DFT results

Pca2_1 ZrO2 (101) slab in vacuum (8 cation layers), polar axis c, 1×2 cell, with 1 × (O²⁻ added on the positive face and O²⁻ taken off on the negative face) per 74 Å² cell | PBEsol on r2SCAN+rVV10 geometries (remark: not checked against measurements) | vacuum level at the polarization's positive face minus that at its negative face 0.20 eV
freestanding polar orthorhombic (Pmn2_1) HfO2 (101) slab with 6 cation layers, indexed on a 3.4 × 5.1 × 3.8 Å cell, with 1 H2O taken up on each face per 26 Å² cell, faces named by its polarization as cut | r2SCAN on r2SCAN+rVV10 geometries (remark: not checked against measurements; the film left that phase as it relaxed, and what it became depends on the search; sensitive to the arrangement of H) | vacuum level at the polarization's positive face minus that at its negative face -0.33 eV
Pca2_1 Hf0.5Zr0.5O2 (011) slab in vacuum (8 cation layers), polar axis c, Hf and Zr in alternate planes, with 3 H2O taken up on each face and 1 × (H⁺ taken off on the positive face and H⁺ added on the negative face) per 37 Å² cell | r2SCAN+rVV10 (remark: not checked against measurements; some molecules are loosely bound and turn easily; sensitive to the arrangement of H) | vacuum level at the polarization's positive face minus that at its negative face -0.65 eV